DFT results

| compound | case | theory | remark | adiabatic ionization energy (the cation is rearranged) [eV] |
|---|---|---|---|---|
| gaseous Rh(py) | name: (pyridine)rhodium | ωB97M-V//ωB97X-D3(BJ) | not checked against measurements | 6.04 |